crystal & space group & theory & volume [A^3/atom] \\
\hline
Al1 Cu3 & #194 & PET-OMat-S (machine-learned potential) & 12.4 \\
Mg1 N2 W1 & #194 & r²SCAN & 9.7 \\
As1 F2 N1 & #36 & PET-MAD-S 1.6+D3(BJ) (machine-learned potential) & 14.7 \\
Cl1 O3 Se1 Tm1 & #62 & PBEsol & 17.8 \\